First-principles data

| formula | symmetry | system | method | remark | result |
|---|---|---|---|---|---|
| Sr2Cu4Ga3Sn | P-4m2 | - | BEEF-vdW | - | density of states within about 0.4 eV of the Fermi level 0.453 states/eV per atom |
| HfNb2CN2 | I4mm | - | rev-vdW-DF2 | doubtful: it includes the strain energy of another functional's geometry | formation energy -1.36 eV per atom |
| TaNb2W2Mo | Cmmm | (010) facet, 11.4 Å slab | HSE | - | calculated band gap 0.00 eV |
| InGaPAs | Pmm2 | (010) facet, 18.3 Å slab | r2SCAN+rVV10 | doubtful: it includes the strain energy of another functional's geometry | surface energy 0.81 J/m² |
| rhodium sesquioxide(II) | - | O-site P (PO) (site 1 of 2), on 1 of 24 sublattice sites | GGA-PBEsol | doubtful: the moment doesn't fit the electron count, so bands are partly filled on this k-mesh | net spin moment of the cell 0.703 μB; largest spin moment on one atom 0.076 μB |
| Sc4CoPd2Zn | R-3m | (10-10) facet, 4.0 Å slab | mBEEF | - | work function 3.15 eV |
| Co2FeSi | Fm-3m | - | LDA (VWN) | doubtful | spin polarisation near the Fermi level -65.81 % |
| U2MoWN8 | I4/mmm | - | HSEsol | doubtful: the cell and its end members may not have kept one structure | energy of mixing from UWN4 and UMoN4 in the P4/mmm structure 0.387 meV/atom |